DFT results

Calculations on a Zn atom (neighbours O at 1.94, 1.96, 2.00 and 2.21 Å; nearest metal Ga at 3.08 Å; 2.61 Å from the defect) at interstitial H (charge +1; as a hydroxyl; nearest metals Zn at 2.6 Å, In at 2.6 Å, In at 2.7 Å, Ga at 3.3 Å and Ga at 3.6 Å) in a-InGaZnO4 (low density, 4.75 g/cc) with r²SCAN (remark: not checked against measurements; a learned potential made the glass; includes a lasting rearrangement of the glass; without the cell's charged background, about 0.2 eV higher per unit of positive charge; with the core hole its sign may differ) yield an initial-state Zn 1s binding-energy shift (relative to its element's mean in the defect-free film) of 0.27 eV and an initial-state Zn 1s binding-energy shift (relative to the same atom without the defect) of 0.44 eV.
With ωB97M-V//ωB97X-D3(BJ), we obtain for the gas-phase ion-pair formation e⁻ + ReOBr → ReO⁺ + Br⁻ + e⁻ (remark: not checked against measurements; a ground state's spin is unsure) a thermochemical threshold energy at 0 K of 9.39 eV.
Calculations on a single In-for-Nb substitution 0.7 Å under the terminating Si plane of NbSi2(10-12) (off-site relaxation of In) with BEEF-vdW on rescaled rev-vdW-DF2 geometries (remark: the same calculation in rev-vdW-DF2 missed its lab check on pure metals) yield a substitution energy (In taken from gaseous InH3 minus 3/2 H2, Nb returned to solid Nb) of -0.62 eV and a segregation energy (from the like site 4.1 Å deep, negative if this site is favored) of -2.99 eV.
Calculations on the gas-phase reaction cyclo[C(C(CH3)2)CHCHC(CH2)CHCH] → cyclo[C(C(CH2)(CH3))CHCHC(CH2)CHCH] + H with rev-vdW-DF2//PBE0-D3(BJ) yield a reaction enthalpy at 298 K of 285.2 kJ/mol.